DFT results

LAK ΔSCF on r2SCAN geometries run on low-density non-crystalline InGaZnO4 (mass density 4.75 g/cm³), In atom (with a share of the trapped electrons; neighbours O at 2.27, 2.27, 2.29 and 2.40 Å; nearest metal Zn at 2.68 Å; 1.6 Å from the defect) at an O vacancy (charge 0; the missing O was bonded to 1 In and 3 Zn; nearest metals Zn at 1.6 Å, In at 1.6 Å, Zn at 2.3 Å, Zn at 3.0 Å and Zn at 3.1 Å) (remark: not checked against measurements; a learned potential made the glass; includes a lasting rearrangement of the glass) finished: core-level In 3d binding-energy shift (relative to its element's mean in the defect-free film) = -0.10 eV